Q: What does r2SCAN give for cubic AgCr2O4 [Fd-3m, no. 227]?
A: The shear modulus is 32 GPa and the Young's modulus is 91 GPa.

Task: estimate the r2SCAN result for GdAl23GeSi5O48 [P1].
Answer: shear modulus 107 GPa and Young's modulus 272 GPa